Simulation summary

Q: What does HSE06+D3 give for ZrPtS$_{4}$ in P$\bar{1}$, triclinic?
A: The relative energy E$_{rel}$ (reference: P2/m ordering) is -36.87 meV per atom.

Q: What does SevenNet-0 (machine-learned potential) give for Ni2Co3RuSi4 in Pmm2?
A: The relative energy E$_{rel}$ (reference: P2/m ordering) is 7.966 meV per atom.

Task: estimate the r2SCAN result for LaY$_{2}$ScP$_{4}$ in Imma, orthorhombic (Imma-type order, 46% pairs of dissimilar atoms).
Answer: relative energy E$_{rel}$ (reference: P2/m ordering) 0.026 meV per atom

Q: What does rev-vdW-DF2 give for HfZr$_{2}$PtSe$_{8}$ in Pm, monoclinic?
A: The relative energy E$_{rel}$ (reference: P2/m ordering) is -3.765 meV per atom.